Simulation summary

| Compound | Symmetry | Case | Method | Remark | Result | expt. |
|---|---|---|---|---|---|---|
| 4H-ZnSe | P63mc | (10-10) surface, 10.4 Å film | GGA-PBEsol | - | electron affinity 4.15 eV | ZnSe (F-43m): electron affinity 4.09 eV (approximate value) |
| RbSn$_{2}$P$_{3}$O$_{12}$ | R$\bar{3}$ | In on the Sn site (site 2 of 2), 1/4 substitution | GGA-PBEsol | - | lattice constant a 8.428 Å; lattice constant c 24.22 Å; mean distance from the doped site to its 6 nearest neighbours 2.131 Å; change in volume per atom 2.100 % | - |
| antifluorite lithium telluride | Fm$\bar{3}$m | (111) slab, thickness t = 3.7 Å | DFT-LDA | - | calculated smallest direct gap 3.197 eV | - |
| Janus SnSSe | P3m1 | sheet, 5 layers | PBE+D3(BJ) | - | cleavage energy 0.37 J/m2 | - |
| HfTiGe2Si2 | C2 | - | GGA-PBE | - | density of states within about 0.2 eV of the Fermi level 0.339 states/eV per atom | - |
| LaPd$_{2}$In | P6$_{3}$/mmc | Lu on the La site, 1/8 substitution | r²SCAN | - | substitution energy 0.15 eV | - |
| Cs$_{3}$Cu$_{2}$AuZr$_{3}$N$_{6}$ | C222 | - | GGA-PBEsol | doubtful: the gap is so narrow that the bands may be inverted | mean electron mass 0.26 m_e | - |
| ordered Sn$_{0.375}$Si$_{0.125}$Ge$_{0.5}$ | P3m1 | Ga on the Si site, 1/4 substitution | GGA-PBE | - | lattice constant a 4.287 Å; lattice constant c 14.10 Å; mean distance from the doped site to its 4 nearest neighbours 2.582 Å; change in volume per atom 0.413 % | - |
| L12 MnPt$_{3}$ | - | - | GGA-PBE | - | density of states within about 0.4 eV of the Fermi level 0.816 states/eV per atom; spin polarisation near the Fermi level 27.68 %; largest spin moment on one atom 3.779 μB | ordered moment 3.6 μB (Cu3Au type, for Mn, 77 K, neutron diffraction and magnetization) |
| MgNiO$_{2}$ | R$\bar{3}$m | (11$\bar{2}$0) slab, thickness t = 9.0 Å | GGA-PBE | - | largest spin moment on one atom 1.548 μB | - |
| ordered Ga$_{0.8}$Al$_{0.2}$P | R3m | (11$\bar{2}$0) slab, thickness t = 3.8 Å | GGA-PBEsol | - | surface energy 0.72 J/m2 | - |
| CdTe (cadmium telluride) | - | (110)-oriented film, approximately 9 Å thick | HSE06@PBE | - | calculated smallest direct gap 2.013 eV | - |
| TaW$_{3}$ | Cmmm | (010) slab, thickness t = 4.5 Å | rev-vdW-DF2 | - | work function 4.88 eV | - |
| ordered Sc$_{0.25}$In$_{0.25}$Al$_{0.5}$N | I$\bar{4}$ | Ge on the In site, 1/4 substitution | DFT-LDA | doubtful: it includes the strain energy of another functional's geometry | substitution energy 1.21 eV | - |
| ordered Hf$_{0.5}$Zr$_{0.5}$SeTe | P$\bar{3}$m1 | In on the Hf site, 1/4 substitution | r2SCAN+D3(BJ) | - | substitution energy 2.77 eV | - |
| HfO2 | P42/nmc | - | GGA-PBEsol | - | lattice constant a 3.553 Å; lattice constant c 5.150 Å; density 10.75 g/cm³; mean distance to the nearest neighbour 2.051 Å; shortest distance between two atoms 2.051 Å | HfO2 (phase not stated): density 10 g/cm³ |